DFT results

Q: What does HSE06 hybrid DFT give for the H–vacancy complex (H$_\text{i}$–V$_\text{Si}$) in α-quartz silica (space group P3$_2$21, #154) (charge -2, spin 1/2, about C1 symmetry, nucleus: O with 1 H at 1.40 Å and 1 Si at 1.55 Å, 2.77 Å from the atom with the most spin)?
A: The local p-channel spin population (PAW-sphere projection) is 0.015 electrons.